germanium nitride in I-43d was studied in PBEsol, where its highest phonon frequency at q = 0 for the cell used in the calculation equals 834.4 1/cm.
Na2Al2Se3S in P1 was studied in r2SCAN, where its highest phonon frequency at q = 0 for the cell used in the calculation equals 465.3 1/cm and its ΔE_mix vs. C2/c NaAlSe2 and C2/c NaAlS2 equals 2.842 meV per atom.
Within PBEsol, cesium niobate in R3m is found to have a highest phonon frequency at q = 0 for the cell used in the calculation of 826.3 1/cm.
Y2In2SeS5 in P1 was studied in r2SCAN, where its highest phonon frequency at q = 0 for the cell used in the calculation equals 321.6 1/cm and its ΔE_mix vs. R3c YInSe3 and R3c YInS3 equals 3.533 meV per atom.